| Crystal | System | Functional | Remark | Q − Q_self for the vacancy hop, with Ta as the self-diffusing atom (barrier difference less binding) [eV] |
|---|---|---|---|---|
| substitutional In on the Ta site in amorphous TaC | unweighted average over sites | RPBE on r2SCAN geometries | not checked against measurements; a learned potential made the glass; some hops differ from the host atom's; only 1 site gave a value; sites were chosen for an easy hop of the host's atom | -0.61 |